DFT results

Q: What does PET-OMat-S (machine-learned potential) give for Au₃InSc₄ in R3̄m, no. 166 (under 3 GPa) (remark: without LO-TO splitting)?
A: The top zone-centre optical mode is 219 1/cm.

Q: What does PET-MAD-S 1.6 (machine-learned potential) give for Ru₂SiV in P4/mmm, no. 123 (remark: without LO-TO splitting)?
A: The top zone-centre optical mode is 402 1/cm.

Q: What does GAM give for BrCaO₆Tl in P312, no. 149 (remark: without LO-TO splitting)?
A: The top zone-centre optical mode is 603 1/cm.

Q: What does DFT (PBEsol) give for Ag₂MgSiTe₄ in I4̄, no. 82 (remark: without LO-TO splitting)?
A: The top zone-centre optical mode is 335 1/cm.

Task: estimate the DFT (PBEsol) result for MgCa3O4 in P-43m (on the lattice of MgCd3O4) (remark: without LO-TO splitting).
Answer: top zone-centre optical mode 507 1/cm

Task: estimate the HSE06 hybrid DFT result for TiCrRu5Ir in Amm2 (at 16 GPa) (remark: without LO-TO splitting).
Answer: top zone-centre optical mode 269 1/cm

Q: What does SevenNet-l3i5 (machine-learned potential) give for CdNi₂Zr in P4/mmm, no. 123 (remark: without LO-TO splitting)?
A: The top zone-centre optical mode is 172 1/cm.

Q: What does DFT (PBEsol) give for ScAg2Sb in P4/mmm (remark: without LO-TO splitting)?
A: The top zone-centre optical mode is 245 1/cm.